Computed values

mBJ run on cubic LaOH (space group No. 216), F(O), substitution level 1/8 finished: maximum site-projected spin moment = 0.011 μ_B
PBEsol+SOC run on hexagonal GdCd3 (space group No. 194), (10-10) facet, 11.4 Å thick film finished: maximum site-projected spin moment = 6.776 μ_B, largest orbital moment magnitude on any atom = 0.288 μ_B
r2SCAN run on hexagonal Sc2Co3Al (space group No. 194), (10-10) facet, 8.7 Å thick film finished: maximum site-projected spin moment = 1.748 μ_B
HSE06 run on triclinic Bi4V2O11 (space group No. 2), neutral vanadium antisite on the Bi site (site 2 of 2), 34-atom host supercell (remark: doubtful: two programs disagree under PBEsol) finished: maximum site-projected spin moment = 1.630 μ_B